DFT results

gaseous Ru(chd)(CO)3⁻, doublet, rearranged, anion of: tricarbonyl(1,3-cyclohexadiene)ruthenium; ωB97X-D3(BJ); shortest Ru–C distance 1.864 Å
gaseous Ru(EtCp)Me(CO)2, name: dicarbonyl(ethylcyclopentadienyl)(methyl)ruthenium; ωB97X-D3(BJ); min. Ru-C distance (centre to ligand) 1.866 Å; maximum Ru–C distance (central atom to ligand) 2.288 Å; smallest ∠(C–Ru–C) 86 degrees; maximum C-Ru-C angle 92 degrees; smallest C-Ru-EtCp angle 120 degrees; largest C-Ru-EtCp angle 129 degrees
gaseous Ru(CO)3(PMe3), name: tricarbonyl(trimethylphosphine)ruthenium; ωB97X-D3(BJ); min. Ru-C distance (centre to ligand) 1.887 Å; maximum Ru–C distance (central atom to ligand) 1.924 Å; distance between Ru and P 2.334 Å; smallest ∠(C–Ru–C) 93 degrees; maximum C-Ru-C angle 133 degrees; narrowest C–Ru–P angle 88 degrees
gaseous Ru(CO)3(OH2)⁻, doublet, in loosely held pieces, anion of: aquatricarbonylruthenium; ωB97X-D3(BJ); shortest Ru–C distance 1.837 Å
gaseous Ru(cod)(CO)⁻, doublet, anion of: carbonyl(1,5-cyclooctadiene)ruthenium; ωB97X-D3(BJ); min. Ru-C distance (centre to ligand) 1.873 Å; maximum Ru–C distance (central atom to ligand) 2.133 Å; C-Ru-cod angle 130 degrees
gaseous Ru(PhEt)(chd), PhEt: ethylbenzene, chd: 1,3-cyclohexadiene; PBE0-D3(BJ); shortest Ru-C distance from center to ligand 2.116 Å; longest distance from the central Ru to a coordinated C 2.228 Å; q(Ru) from IAO population analysis, central atom 0.58 e; Q_Bader(Ru), central atom 0.61 e
gaseous RuCp(dmpd)⁻, doublet, rearranged, anion of: (cyclopentadienyl)(2,4-dimethylpentadienyl)ruthenium; ωB97X-D3(BJ) (remark: the ion is at best metastable); shortest Ru–C distance 2.045 Å
gaseous Ru(allyl)I⁺, doublet, cation of: (allyl)iodoruthenium; ωB97X-D3(BJ) (remark: a ground state's spin is unsure); min. Ru-C distance (centre to ligand) 2.073 Å; maximum Ru–C distance (central atom to ligand) 2.109 Å; distance between Ru and I 2.436 Å; I-Ru-allyl angle 105 degrees